{"compound": "cluster of 4 Bi atoms on freestanding single-layer MoS₂ with one S vacancy per 16 top-layer S sites", "system": "unreacted with the surface", "method": "PBEsol", "remark": "the same calculation in r2SCAN+rVV10 missed its lab check; only one of the forms has an atom in the vacancy", "energy of the non-flat (heaped or upright) geometry referenced to the flat-lying geometry [eV]": -2.41}
{"compound": "Sb_6 cluster on the hydroxylated (1̄11) surface of monoclinic HfO₂ with 2.3 nm⁻² terminal OH and 2.3 nm⁻² bridging OH", "system": "unreacted with the surface", "method": "HSE06+D3(BJ)//r2SCAN+rVV10", "remark": "the same calculation in r2SCAN+rVV10 missed its lab check", "energy of the non-flat (heaped or upright) geometry referenced to the flat-lying geometry [eV]": -1.44}
{"compound": "bismuth cluster (n = 3) on a monolayer MoTe₂ support", "system": "unreacted with the surface", "method": "PBEsol", "remark": "the same calculation in r2SCAN+rVV10 missed its lab check", "energy of the non-flat (heaped or upright) geometry referenced to the flat-lying geometry [eV]": 1.04}
{"compound": "Re_2 cluster on α-Al₂O₃(0001) hydroxylated with 15.3 bridging OH per nm²", "system": "unreacted with the surface", "method": "PBEsol", "remark": "the same calculation in r2SCAN+rVV10 missed its lab check; may include a change of the surface itself; the flat form isn't level", "energy of the non-flat (heaped or upright) geometry referenced to the flat-lying geometry [eV]": 0.01}